DFT results

Q: What does HISS give for silver copper gallium telluride (AgCu2GaTe4) [#38]?
A: The N(E) within ~0.4 eV of E_F is 0.373 states/eV per atom.